formula; space group; theory; result
L10 CoNi; -; DFT (r2SCAN); "√⟨u²⟩ per Cartesian component for Co at 298 K 0.065 Å; √⟨u²⟩ per Cartesian component for Ni at 298 K 0.066 Å"
spinel zinc gallium oxide; Fd-3m, #227; DFT (r2SCAN); "√⟨u²⟩ per Cartesian component for Zn at 298 K 0.069 Å; √⟨u²⟩ per Cartesian component for Ga at 298 K 0.062 Å; √⟨u²⟩ per Cartesian component for O at 298 K 0.067 Å"
Li4Ga3Si3O12Cl sodalite; -; DFT (r2SCAN); "√⟨u²⟩ per Cartesian component for Li at 298 K 0.121 Å; √⟨u²⟩ per Cartesian component for Ga at 298 K 0.081 Å; √⟨u²⟩ per Cartesian component for Si at 298 K 0.077 Å; √⟨u²⟩ per Cartesian component for O at 298 K 0.094 Å; √⟨u²⟩ per Cartesian component for Cl at 298 K 0.134 Å"
Cu3MnSe2S2; Cmm2; DFT (r2SCAN); "√⟨u²⟩ per Cartesian component for Cu at 298 K 0.126 Å; √⟨u²⟩ per Cartesian component for Mn at 298 K 0.096 Å; √⟨u²⟩ per Cartesian component for Se at 298 K 0.108 Å; √⟨u²⟩ per Cartesian component for S at 298 K 0.107 Å"
CaMg2(PO4)2; P-3, #147; DFT (r2SCAN); "√⟨u²⟩ per Cartesian component for Ca at 298 K 0.093 Å; √⟨u²⟩ per Cartesian component for Mg at 298 K 0.091 Å; √⟨u²⟩ per Cartesian component for P at 298 K 0.082 Å; √⟨u²⟩ per Cartesian component for O at 298 K 0.113 Å"
YbI2 (ytterbium diiodide); P-3m1, #164; r²SCAN+rVV10; "√⟨u²⟩ per Cartesian component for Yb at 298 K 0.145 Å; √⟨u²⟩ per Cartesian component for I at 298 K 0.145 Å"
Na3WO4F; Pnma, #62; DFT (r2SCAN); "√⟨u²⟩ per Cartesian component for Na at 298 K 0.125 Å; √⟨u²⟩ per Cartesian component for W at 298 K 0.097 Å; √⟨u²⟩ per Cartesian component for O at 298 K 0.147 Å; √⟨u²⟩ per Cartesian component for F at 298 K 0.116 Å"
CaZnNiF6; P42nm, #102; r²SCAN+U; "√⟨u²⟩ per Cartesian component for Ca at 298 K 0.097 Å; √⟨u²⟩ per Cartesian component for Zn at 298 K 0.088 Å; √⟨u²⟩ per Cartesian component for Ni at 298 K 0.081 Å; √⟨u²⟩ per Cartesian component for F at 298 K 0.117 Å"
YSi2; C2/m; DFT (r2SCAN); "√⟨u²⟩ per Cartesian component for Y at 298 K 0.072 Å; √⟨u²⟩ per Cartesian component for Si at 298 K 0.080 Å"
CaCuAs; P63/mmc, #194; DFT (r2SCAN); "√⟨u²⟩ per Cartesian component for Ca at 298 K 0.093 Å; √⟨u²⟩ per Cartesian component for Cu at 298 K 0.096 Å; √⟨u²⟩ per Cartesian component for As at 298 K 0.086 Å"
2H-silver iron oxide; P63/mmc, #194; r²SCAN+U; "√⟨u²⟩ per Cartesian component for Ag at 298 K 0.095 Å; √⟨u²⟩ per Cartesian component for Fe at 298 K 0.073 Å; √⟨u²⟩ per Cartesian component for O at 298 K 0.077 Å"
NaPrO2; I41/amd; DFT (r2SCAN); "√⟨u²⟩ per Cartesian component for Na at 298 K 0.150 Å; √⟨u²⟩ per Cartesian component for Pr at 298 K 0.072 Å; √⟨u²⟩ per Cartesian component for O at 298 K 0.091 Å"
InSiS3; P-31m, #162; r²SCAN+rVV10; "√⟨u²⟩ per Cartesian component for In at 298 K 0.117 Å; √⟨u²⟩ per Cartesian component for Si at 298 K 0.101 Å; √⟨u²⟩ per Cartesian component for S at 298 K 0.109 Å"
CuMg(SeO3)2; C2/m, #12; DFT (r2SCAN); "√⟨u²⟩ per Cartesian component for Cu at 298 K 0.094 Å; √⟨u²⟩ per Cartesian component for Mg at 298 K 0.098 Å; √⟨u²⟩ per Cartesian component for Se at 298 K 0.092 Å; √⟨u²⟩ per Cartesian component for O at 298 K 0.107 Å"
CoPtO2; R-3m; r²SCAN+U; "√⟨u²⟩ per Cartesian component for Co at 298 K 0.047 Å; √⟨u²⟩ per Cartesian component for Pt at 298 K 0.052 Å; √⟨u²⟩ per Cartesian component for O at 298 K 0.057 Å"
SrZn2Ti2O7; Imm2, #44; DFT (r2SCAN); "√⟨u²⟩ per Cartesian component for Sr at 298 K 0.087 Å; √⟨u²⟩ per Cartesian component for Zn at 298 K 0.091 Å; √⟨u²⟩ per Cartesian component for Ti at 298 K 0.073 Å; √⟨u²⟩ per Cartesian component for O at 298 K 0.093 Å"